First-principles data

HISS gives cubic ZnCu2Ti (space group F-43m) a density of states within about 0.2 eV of the Fermi level of 0.315 states/eV per atom and a mean Fermi velocity of 5.507 10⁵ m/s.